First-principles data

According to r2SCAN+rVV10, the reaction O-[C3H9Si]* + GaMe3 → O-GaMe2* + [C3H9Si]Me (GaMe3 = trimethylgallium) at a full inhibitor layer of (dimethylamino)trimethylsilane (bound by SiMe3(NMe2) + H* → SiC3H9* + C2H7N; 2.5 per nm²) on non-crystalline HfO<sub>2</sub> with 6.7 surface OH groups per square nanometer (1.19 nm² cell) (remark: one patch of a glass that a learned potential made) has a Bader charge of the reacting O atom at the transition state of -1.45 e, a Bader charge of the reacting Si atom at the transition state of 2.92 e, a Bader charge of the reacting Ga atom at the transition state of 1.43 e and a Bader charge of the reacting C atom at the transition state of -0.64 e.
According to r2SCAN+rVV10, the reaction C6H6N* + H* → aniline at a full inhibitor layer of aniline (bound by aniline + OH* → C6H6N* + H2O; 4.9 per nm²) on hydroxylated w-ZnO(0001) with 5.6 bridging OH nm⁻² (1.44 nm² cell) (remark: the polar slab has an unscreened field) has a Bader charge of the reacting O atom at the transition state of -1.20 e, a Bader charge of the reacting H atom at the transition state of 0.51 e and a Bader charge of the reacting N atom at the transition state of -1.21 e.
According to r2SCAN+rVV10, the reaction [C2H3O2]* + Ru(acac)2(CO)2 → [C2H3O2]Ru(acac)2(CO)* + CO (Ru(acac)2(CO)2 = bis(acetylacetonato)dicarbonylruthenium) at a full inhibitor layer of acetic acid (bound by AcOH + OH* → C2H3O2* + H2O; 0.7 per nm²) on methylated amorphous SiO<sub>2</sub> as a model for SiOCH, with 2.8 Si–CH<sub>3</sub> nm⁻² and 1.4 OH nm⁻² (1.45 nm² cell) (remark: one patch of a glass that a learned potential made; the slab may have a lower form) has a Bader charge of the reacting O atom at the transition state of -1.19 e, a Bader charge of the reacting Ru atom at the transition state of 1.38 e and a Bader charge of the reacting C atom at the transition state of 1.19 e.
At the r2SCAN+rVV10 level, the reaction [C8H18O3P]* + Mo(CO)6 → [C8H18O3P]Mo(CO)5* + CO at a full inhibitor layer of octylphosphonic acid (bound by OctPO3H2 → OctPO3H2*; 4.5 per nm²), less one molecule per cell, on non-crystalline Al<sub>2</sub>O<sub>3</sub> with 7.2 surface OH groups per square nanometer (1.11 nm² cell) (remark: one patch of a glass that a learned potential made; the reference layer relaxed to a lower form; the slab has a lower form) shows a Bader charge of the reacting O atom at the transition state of -1.54 e, a Bader charge of the reacting Mo atom at the transition state of 1.47 e and a Bader charge of the reacting C atom at the transition state of 1.15 e.
According to r2SCAN+rVV10, the reaction C2H5O* + H2 → EtOH + H* at a full inhibitor layer of ethanol (bound by EtOH + OH* → C2H5O* + H2O; 3.4 per nm²) on amorphous MoO3 with 4.1 OH per nm² (a model of molybdenum's native oxide) (1.46 nm² cell) (remark: one patch of a glass that a learned potential made) has a Bader charge of the reacting O atom at the transition state of -1.17 e.
At the r2SCAN+rVV10 level, the reaction [C8H17O3P]H* + MoO2Cl2 → [C8H17O3P]MoO2Cl* + HCl at a full inhibitor layer of octylphosphonic acid (bound by OctPO3H2 + NH2* → PC8H18O3* + NH3; 4.3 per nm²), less one molecule per cell, on amorphous Si<sub>3</sub>N<sub>4</sub>, surface groups: 4.3 NH<sub>2</sub>/nm² + 4.3 NH/nm² (1.16 nm² cell) (remark: an unconfirmed saddle; one patch of a glass that a learned potential made; the reference layer relaxed to a lower form; the slab has a lower form) shows a Bader charge of the reacting O atom at the transition state of -1.47 e, a Bader charge of the reacting H atom at the transition state of 0.45 e, a Bader charge of the reacting Mo atom at the transition state of 2.63 e and a Bader charge of the reacting Cl atom at the transition state of -0.52 e.
At the r2SCAN+rVV10 level, the reaction Ru(tmm)(CO)3 → Ru(tmm)(CO)2* + CO (Ru(tmm)(CO)3 = tricarbonyl(trimethylenemethane)ruthenium) at a full inhibitor layer of acetylacetone (enol) (bound by Hacac + OH* → C5H7O2* + H2O; 2.5 per nm²), less one molecule per cell, on disordered RuO2 layer on Ru(0001), with 3.8 OH per nm² (a model of ruthenium's native oxide) (1.57 nm² cell) (remark: a spectator ligand has slipped on or left its metal; an unconfirmed saddle; one patch of a glass that a learned potential made) shows a Bader charge of the reacting O atom at the transition state of -1.07 e, a Bader charge of the reacting Ru atom at the transition state of 0.95 e and a Bader charge of the reacting C atom at the transition state of 0.95 e.
According to r2SCAN+rVV10, the reaction [C4H11O3Si]H* + Hf(NMe2)4 → [C4H11O3Si]Hf(NMe2)3* + HNMe2 (Hf(NMe2)4 = tetrakis(dimethylamido)hafnium) at a full inhibitor layer of butyltrihydroxysilane (bound by Si(nBu)(OH)3 → SiC4H11O3* + ½ H2; 5.1 per nm²) on clean Ru(0001) (1.57 nm² cell) (remark: an unconfirmed saddle) has a Bader charge of the reacting O atom at the transition state of -1.56 e, a Bader charge of the reacting H atom at the transition state of 0.54 e, a Bader charge of the reacting Hf atom at the transition state of 2.42 e and a Bader charge of the reacting N atom at the transition state of -1.26 e.